Simulation summary

| Formula | System | Method | Remark | E_f + Em (lowest formation energy, long-range migration barrier), q = +1 [eV] |
|---|---|---|---|---|
| H at an interstitial site in low-density amorphous InGaZnO4, ρ = 5.53 g cm⁻³ | 168-atom supercell, sample 7, EF at the CBM, referenced to ½H2 | HSE | a learned potential made the glass; the activation energy is too high, to judge by measurements | 0.29 |